[HISS] CoFeY₂Ge₄ (C2, No. 5), (001) biaxial strain, ε = +1.5%: mean density of states in a window of roughly ±0.4 eV centred on EF = 0.390 states/eV per atom